First-principles data

LiAsSe₂ in Cc, electrons as charge carriers by r2SCAN with spin–orbit coupling (remark: The undoped crystal's own electrons and holes change the coefficient by 10 μV/K or more up to 10¹⁸ per cm³ at 900 K, and the second set's often at heavier doping and lower temperature too. Those values hang on the gap, and on giving electrons and holes the same relaxation time. r2SCAN usually makes a gap too narrow. HSE06 gives these bands a gap of 1.21 eV) → Seebeck coefficient at 900 K (doping 1e+18 per cm³) -470 μV/K, Seebeck coefficient at 900 K (doping 1e+19 per cm³) -434 μV/K, Seebeck coefficient at 900 K (doping 1e+20 per cm³) -243 μV/K, Seebeck coefficient at 900 K (doping 1e+21 per cm³) -89 μV/K